DFT results

hexagonal SrAgSi (strontium silver silicide) (P63/mmc) by GGA-PBEsol → energy of formation -0.35 eV per atom
rhombohedral Be2CdZn2Se5 (beryllium cadmium zinc selenide) (R3m) by r2SCAN+SOC → energy of formation -0.79 eV per atom
tetragonal Ca2OPo (P4/nmm) by LDA → energy of formation -2.51 eV per atom
tetragonal NaInSnO4 (sodium indium tin oxide) (I-4) by SevenNet-l3i5+D3(BJ) (machine-learned potential) → energy of formation -1.49 eV per atom
orthorhombic intermetallic NiAuIn (Imma) by r²SCAN → energy of formation -0.16 eV per atom
cubic SrCaAgAs (strontium calcium silver arsenide) (F-43m) by r²SCAN → energy of formation -0.80 eV per atom
tetragonal NaGaTe2 (sodium gallium telluride) (P-4m2) by GGA-PBEsol → energy of formation -0.47 eV per atom
rhombohedral As2Bi5In7 (R3m) by GGA-PBEsol → energy of formation 0.02 eV per atom
Fe6GaGe (P4/mmm) by GGA-PBEsol → energy of formation -0.14 eV per atom
AgGeP (R3m) by HSE → energy of formation -0.02 eV per atom
tetragonal In5P2Sb3 (I-4m2) by LDA (remark: doubtful: it includes the strain energy of another functional's geometry) → energy of formation -0.08 eV per atom
rhombohedral Na2SrPbCl6 (sodium strontium lead chloride) (R3) by WC (remark: doubtful: it includes the strain energy of another functional's geometry) → energy of formation -1.84 eV per atom